Simulation summary

When Pb(111) deposited on NaTaO<sub>3</sub>(001) is calculated with r2SCAN+rVV10, the separation between the metal and substrate slabs is 2.61 angstrom.
We ran r2SCAN+rVV10 on Sb(0001) on ZrO2(101) (tetragonal zirconia structure) and found that its separation between the metal and substrate slabs is 2.83 angstrom.
We ran r2SCAN+rVV10 on Ir(111) deposited on MoN(0001) and found that its separation between the metal and substrate slabs is 1.49 angstrom.
We ran r2SCAN+rVV10 on Rh(111) on NaCl(001) (rock salt structure) and found that its separation between the metal and substrate slabs is 2.76 angstrom.
We ran r2SCAN+rVV10 on Pd(001) deposited on Hf-terminated SrHfO<sub>3</sub>(101) and found that its separation between the metal and substrate slabs is 2.10 angstrom.
We ran r2SCAN+rVV10 on Os(0001) deposited on Sn-terminated CaSnO<sub>3</sub>(010) and found that its separation between the metal and substrate slabs is 2.01 angstrom.
We ran r2SCAN+rVV10 on Sb(0001) deposited on SrSnO<sub>3</sub>(001) and found that its separation between the metal and substrate slabs is 1.78 angstrom.
When Ir(111) deposited on corundum-structured In<sub>2</sub>O<sub>3</sub>(01−12) is calculated with r2SCAN+rVV10, the separation between the metal and substrate slabs is 2.12 angstrom.
We ran r2SCAN+rVV10 on Pt(001) on PbWO4(001) (scheelite structure) and found that its separation between the metal and substrate slabs is 2.04 angstrom.
We ran r2SCAN+rVV10 on Pt(001) deposited on LaAlO<sub>3</sub>(11−20) and found that its separation between the metal and substrate slabs is 1.90 angstrom.
When Ni(111) deposited on polar orthorhombic hafnia-structured ZrO<sub>2</sub>(210) is calculated with r2SCAN+rVV10, the separation between the metal and substrate slabs is 1.64 angstrom.
We ran r2SCAN+rVV10 on RuAl(110) deposited on C54-structured TiSi<sub>2</sub>(111) and found that its separation between the metal and substrate slabs is 1.64 angstrom.
When Au(001) deposited on baddeleyite-structured ZrO<sub>2</sub>(−111) is calculated with r2SCAN+rVV10, the separation between the metal and substrate slabs is 1.95 angstrom.
When Ni(111) deposited on HfSiO<sub>4</sub>(100) is calculated with r2SCAN+rVV10, the separation between the metal and substrate slabs is 1.86 angstrom.
When Rh(001) deposited on CaTiO<sub>3</sub>(100) is calculated with r2SCAN+rVV10, the separation between the metal and substrate slabs is 1.83 angstrom.
When Re(0001) on PdCoO2(01−12) (delafossite structure) is calculated with r2SCAN+rVV10, the separation between the metal and substrate slabs is 1.80 angstrom.
We ran r2SCAN+rVV10 on CuAu(101) deposited on ZnO(11−20) and found that its separation between the metal and substrate slabs is 2.13 angstrom.
When Mo(110) deposited on Li<sub>2</sub>SiO<sub>3</sub>(100) is calculated with r2SCAN+rVV10, the separation between the metal and substrate slabs is 2.40 angstrom.
When Cr(110) on Ta2O5(111) (B-type pentoxide structure) is calculated with r2SCAN+rVV10, the separation between the metal and substrate slabs is 1.43 angstrom.
When Mo(110) deposited on tetragonal zirconia-structured HfO<sub>2</sub>(001) is calculated with r2SCAN+rVV10, the separation between the metal and substrate slabs is 1.68 angstrom.
When Ru(0001) deposited on LaPO<sub>4</sub>(001) is calculated with r2SCAN+rVV10, the separation between the metal and substrate slabs is 1.93 angstrom.
We ran r2SCAN+rVV10 on Cu(111) on Sc2Si2O7(110) (thortveitite structure) and found that its separation between the metal and substrate slabs is 2.08 angstrom.
When Pt(001) deposited on ZrSiO<sub>4</sub>(100) is calculated with r2SCAN+rVV10, the separation between the metal and substrate slabs is 1.88 angstrom.
When RuAl(110) deposited on La<sub>2</sub>SiO<sub>5</sub>(−101) is calculated with r2SCAN+rVV10, the separation between the metal and substrate slabs is 2.20 angstrom.
When Sn(100) deposited on ZnGa<sub>2</sub>O<sub>4</sub>(001) is calculated with r2SCAN+rVV10, the separation between the metal and substrate slabs is 2.08 angstrom.
We ran r2SCAN+rVV10 on Zn(0001) on LaAlO3(11−20) (rhombohedral perovskite structure) and found that its separation between the metal and substrate slabs is 2.35 angstrom.
When RuAl(110) on BaO-ended BaZrO3(001) (cubic perovskite structure) is calculated with r2SCAN+rVV10, the separation between the metal and substrate slabs is 2.51 angstrom.
When RuAl(110) deposited on BaO(001) is calculated with r2SCAN+rVV10, the separation between the metal and substrate slabs is 2.43 angstrom.
When Re(0001) deposited on La<sub>2</sub>SiO<sub>5</sub>(100) is calculated with r2SCAN+rVV10, the separation between the metal and substrate slabs is 2.24 angstrom.
We ran r2SCAN+rVV10 on Pd(001) on Nb2O5(110) (B-type pentoxide structure) and found that its separation between the metal and substrate slabs is 1.93 angstrom.
We ran r2SCAN+rVV10 on V(110) on LaAlO3(10−14) (rhombohedral perovskite structure) and found that its separation between the metal and substrate slabs is 1.41 angstrom.
When Al(001) deposited on KMgF<sub>3</sub>(110) is calculated with r2SCAN+rVV10, the separation between the metal and substrate slabs is 1.94 angstrom.